tetragonal Ti2FeIr2PdZn2 (P-4m2)
functional: r2SCAN meta-GGA
volume per atom: 14 Å³ per atom